| Crystal | Symmetry | System | Functional | Result |
|---|---|---|---|---|
| orthorhombic MgSiN₂ | - | (100) surface, slab thickness = 8.0 Å | DFT-PBE | mean distance to the nearest neighbour 1.773 Å; distance between the film's outermost nuclei 6.390 Å; shortest distance between two atoms 1.651 Å |
| Pt₂S₂SeTe | P3m1 | ultrathin sheet, number of layers: 1 | PBE+D3(BJ) | mean distance to the nearest neighbour 2.494 Å; height between the outermost atoms 7.749 Å; lattice constant a 3.727 Å |
| ZrSnS₄ | P2/m | ultrathin sheet, number of layers: 2 | PBE+D3(BJ) | mean distance to the nearest neighbour 2.554 Å; height between the outermost atoms 8.747 Å; mean spacing of the layers 5.793 Å |
| NbNO | I4₁md | (110) surface, slab thickness = 5.6 Å | DFT-PBE | mean distance to the nearest neighbour 1.886 Å; distance between the film's outermost nuclei 4.812 Å; shortest distance between two atoms 1.847 Å |
| Ta₂Mo₂O₁₁ | R3̄m | ultrathin sheet, number of layers: 1 | PBE+D3(BJ) | mean distance to the nearest neighbour 1.814 Å; height between the outermost atoms 9.188 Å; lattice constant a 5.693 Å |
| CoFe | Cmmm | (010) surface, slab thickness = 10.1 Å | DFT-PBE | mean distance to the nearest neighbour 2.420 Å; distance between the film's outermost nuclei 8.179 Å; shortest distance between two atoms 2.378 Å |
| half-Heusler TiCoSb | - | (110) surface, slab thickness = 10.4 Å | DFT-r2SCAN | mean distance to the nearest neighbour 2.440 Å; distance between the film's outermost nuclei 8.685 Å; shortest distance between two atoms 2.272 Å |
| KAg₂SbTe₄ | I4̄2m | (100) surface, slab thickness = 18.3 Å | DFT-PBEsol | mean distance to the nearest neighbour 2.815 Å; distance between the film's outermost nuclei 17.75 Å; shortest distance between two atoms 2.697 Å |
| θ-Al₂O₃ | C2/m | (100) surface, slab thickness = 17.4 Å | DFT-PBE | mean distance to the nearest neighbour 1.803 Å; distance between the film's outermost nuclei 15.53 Å; shortest distance between two atoms 1.763 Å |
| rhombohedral Sb₂Te₃ | R3̄m | ultrathin sheet, number of layers: 3 | r2SCAN+D3(BJ) | mean distance to the nearest neighbour 3.029 Å; height between the outermost atoms 28.06 Å; mean spacing of the layers 10.35 Å |
| Al₂PAs | R3m | (112̄0) surface, slab thickness = 3.9 Å | DFT-r2SCAN | mean distance to the nearest neighbour 2.315 Å; distance between the film's outermost nuclei 2.508 Å; shortest distance between two atoms 2.281 Å |
| Sb2STe2 | C2/m | (010) surface, 6.2 Å film | DFT-PBE | mean distance to the nearest neighbour 2.661 Å; distance between the film's outermost nuclei 4.312 Å; shortest distance between two atoms 2.347 Å |
| YSc₂In₃N₆ | C2/m | (100) surface, slab thickness = 13.9 Å | DFT-r2SCAN | mean distance to the nearest neighbour 2.278 Å; distance between the film's outermost nuclei 11.77 Å; shortest distance between two atoms 2.204 Å |
| BaZnO2 | P3121 | (10-10) surface, 6.8 Å film | DFT-PBEsol | mean distance to the nearest neighbour 2.057 Å; distance between the film's outermost nuclei 6.032 Å; shortest distance between two atoms 1.830 Å |
| 1T-TiSSe | - | ultrathin sheet, number of layers: 1 | rVV10 | mean distance to the nearest neighbour 2.485 Å; height between the outermost atoms 2.981 Å; lattice constant a 3.503 Å |
| Ni6Ge2P | P-62m | (10-10) surface, 10.6 Å film | DFT-PBEsol | mean distance to the nearest neighbour 2.264 Å; distance between the film's outermost nuclei 9.027 Å; shortest distance between two atoms 2.173 Å |